DFT results

formula; space group; system; functional; remark; result
Si42C10O64 model of amorphous silicon oxycarbide containing 9 at.% carbon and no hydrogen; -; reaction Si-O + HBr → Si-Br + H-O of one molecule with one Si-O bond, at one 1.65 Å bond picked for a low transition state, with the attacked Si bonded to 3 O and 1 C, and the leaving O to 2 Si at an angle of 92° to the bond; r2SCAN on r2SCAN+rVV10 geometries; "barely checked against measurements; the glass is a bond-switching model; probably about 0.2 eV too low, to judge by coupled cluster on molecules; the highest of 2 saddles"; "transition-state energy relative to the gas-phase molecule and pristine glass 0.26 eV; E_a (from the molecule's lowest state next to the bond) 0.51 eV"
Ta2AlC; P63/mmc; interstitial Cl, under 1 bar of Cl2, if no compound forms; RPBE on rescaled r2SCAN geometries; not checked against measurements; "base-10 logarithm of the solid solubility of chlorine at 100 °C in atoms per matrix atom -40.0; base-10 logarithm of the solid solubility of chlorine at 400 °C in atoms per matrix atom -24.5; base-10 logarithm of the solid solubility of chlorine at 800 °C in atoms per matrix atom -17.3"